DFT results

a-(Al2O3)0.587(SiO2)0.413 by r2SCAN+rVV10 (remark: a learned potential made the glass; this method failed its lab check; its conductivities tend to be low) => Allen-Feldman thermal conductivity (100 K) 0.488 W/(m K), Allen-Feldman thermal conductivity (150 K) 0.752 W/(m K), Allen-Feldman thermal conductivity (200 K) 0.954 W/(m K), Allen-Feldman thermal conductivity (250 K) 1.10 W/(m K), Allen-Feldman thermal conductivity (400 K) 1.36 W/(m K), Allen-Feldman thermal conductivity (500 K) 1.44 W/(m K)
a-(Al2O3)0.542(Y2O3)0.153(SiO2)0.186(TiO2)0.119 by r2SCAN with HSE06's shift (remark: a learned potential made the glass) => calculated Tauc gap 4.831 eV, refractive index at 633 nm 1.760
amorphous TiO2, Os on Ti's site, mean over sites by HSE06 hybrid DFT (remark: this method missed its lab check; a learned potential made the glass) => vertical level above valence band (charge +2 to +1) 2.94 eV, vertical level below conduction band (charge +2 to +1) 1.30 eV, vertical level above valence band (charge +1 to +2) 0.79 eV, vertical level below conduction band (charge +1 to +2) 3.45 eV, vertical level above valence band (charge +1 to 0) 3.45 eV, vertical level below conduction band (charge +1 to 0) 0.80 eV
amorphous Ge25Te40Se35 by r2SCAN+rVV10 (remark: a learned potential made the glass) => harmonic heat capacity (500 K) 0.253 J/(g K), harmonic heat capacity (600 K) 0.255 J/(g K)